Computed values

fluorine at the Σ3 (111) coherent twin boundary with a [1$\bar{1}$0] tilt axis in fcc aluminum, substituting for Al, 1.21 solute atoms per nm²; r²SCAN + Landauer transport (remark: this method missed its lab check on pure metals' clean boundaries; the solute hardly binds there; the solute's site lies off the boundary plane; may not be converged); increase in resistance-area product over the clean boundary: 0.066 fΩ m²; AR: 0.202 fΩ m²; mean probability of electron backscattering at the interface: 22.0 %; area-normalized Landauer conductance: 1.090 ×10¹⁵ S/m²
hydroxylated monoclinic HfO2(-111), with 2.3 terminal OH and 2.3 bridging OH per nm², band of the antisymmetric Hf-O stretch of O bonded to four Hf (mixed with the symmetric Hf-O stretch of OH bonded to two Hf; Hf-O stretch of O bonded to C and Hf; one mode per cell) at the reacting site after the step O-H* + Hf(OMe)4 → O-Hf(OMe)3* + MeOH, 1.3 nm² cell; rev-vdW-DF2 (remark: not checked against measurements; the product may have lower forms; less sure, as it couples to atoms that were held); IR intensity per cell with the field normal to the surface: 27 km/mol
gas-phase formation of Sn(CH$_3$S)(CH$_3$)$_3$ and CH$_4$ from Sn(CH$_3$)$_4$ and CH$_3$SH by protonolysis; ωB97M-V//ωB97X-D3(BJ) (remark: this method missed its lab check on activation energies); ΔH‡ (298 K, singlet path, vs. separated reactants): 160.0 kJ mol⁻¹
solid Mn(C6H5O)(CO)3 (C6H5O has SMILES [O-]C=C1C=CC=C1), molecular crystal, space group P21/c, 4 formula units per primitive cell; r²SCAN+rVV10//rev-vdW-DF2 (remark: the same calculation in rev-vdW-DF2 missed its lab check on differences between like compounds; melting and decomposition are ignored); vapour pressure at 25 °C expressed as log₁₀(p/Pa): -1.9; vapour pressure at 75 °C expressed as log₁₀(p/Pa): 0.7; vapour pressure at 125 °C expressed as log₁₀(p/Pa): 2.7; T$_{sub}$(P$_{vap}$ = 1 Torr): 383 K
amorphous SiO2 between Ru(0001) electrodes with 1.1 more O per nm², O atom (bonded to 1 Si at 1.62 Å and 1 Ru at 1.98 Å with an angle of 117°; 3.2 Å from the defect's centre; 1.9 Å into the amorphous SiO2 from the electrode's outer plane) at Si on Ru's site (in the electrode's outer plane) in a stack; LAK ΔSCF on r²SCAN geometries (remark: atoms' shifts narrowly missed their lab check; one small model of the interface); E$_B$(O 1s, with defect) − E$_B$(O 1s, same atom without defect): -0.95 eV
the reaction CH3OH* → CH3O* + H* on Ru(0001) precovered with 0.6 cymene per nm², 1.59 nm² cell, cymene: p-cymene; RPBE//rev-vdW-DF2 (remark: not checked against measurements); ΔE$_r$ (each adsorbed species calculated separately): -0.41 eV
Ta in Im$\bar{3}$m, Ru_Ta at the 71° mixed 1/2⟨111⟩ dislocation, Burgers vector 1/2⟨111⟩, line along ⟨111⟩, glide plane (110), one defect per 8.5 Å of line; RPBE on PBEsol geometries (remark: the same calculation in r2SCAN missed its lab check); dislocation binding energy E$_b$ (E$_b$ > 0 means attraction): 0.33 eV
Br:CdS in the wurtzite (P6₃mc) structure at [Br] = 2.8×10²⁰ cm⁻³, i.e. 1.39% of the S sites, periodic array of neutral dopants, at the undoped r2SCAN+rVV10 lattice; r2SCAN (remark: not checked against measurements); difference in Fermi level depth in the conduction band (with SOC minus without, undoped host, rigid bands, equal electron count): -0.001 eV
NTa$_2$ in P$\bar{3}$1m, Ar interstitial migration, at the highest saddle for diffusion in three dimensions, Ar next to 4 Ta and 3 N; r2SCAN; Bader charge on Ar: -0.33 e; QTAIM atomic basin volume of Ar: 12.8 Å³
bare NiSi(010), in the setting Pnma, whose b is the shortest axis, recoil ejection of Ni from the surface, kick along the outward normal to the Ni atom, which has 3 Ni-Ni and 4 Ni-Si bonds to the surface and lies 0.03 Å below the highest atom, 1.13 nm² cell at 0 K, one trajectory after a recoil of 7.637 eV; r²SCAN molecular dynamics; mag. moment on the Ni (atomic spheres, 10.31 fs): 0.00 μ_B; mag. moment on the Ni (atomic spheres, 22.11 fs): 0.00 μ_B; mag. moment on the Ni (atomic spheres, 35.45 fs): 1.03 μ_B; mag. moment on the Ni (atomic spheres, 47.94 fs): 1.13 μ_B; mag. moment on the Ni (atomic spheres, 65.15 fs): 1.25 μ_B; mag. moment on the Ni (atomic spheres, 86.06 fs): 1.42 μ_B
acetic acid-assisted hydrolysis of the Si-N bond of Si(NH$_2$)$_3$-N(SiH$_3$)$_2$ (a cluster model of silicon nitride) in aqueous solution, 3 further explicit waters, etchant at 1 mol/L, associative path; ωB97M-V/SMD//B3LYP-D4 (remark: this method missed its lab check); ΔG of the reactant complex vs. separated reactants (25 °C): 3.2 kJ mol⁻¹; G$_{rel}$ of the 1st intermediate (adduct, T = 25 °C, referenced to separated reactants): 4.7 kJ mol⁻¹; Gibbs free energy of the second intermediate (adduct) relative to the separated reactants at 25 °C: 0.3 kJ mol⁻¹; G(TS3, H transfer) − G(isolated reactants) at 25 °C: 13.1 kJ mol⁻¹; G$_{rel}$ of the 3rd intermediate (adduct, T = 25 °C, zero at isolated reactants): 5.5 kJ mol⁻¹; Gibbs free energy of the fourth transition state (Si-N bond cleavage) relative to the separated reactants at 25 °C: 6.1 kJ mol⁻¹
reaction Al(C2H5)(Cp)* → Al(C2H5)* + (Cp)* on Al/Ru-terminated RuAl(110); harmonic transition-state theory on r²SCAN+rVV10//rev-vdW-DF2 (remark: the same calculation in rev-vdW-DF2 missed its lab check on barriers; the slab's lower magnetic state isn't used); base-10 logarithm of the per-site reverse rate constant in s⁻¹ at 300 °C and unit coverages: 7.4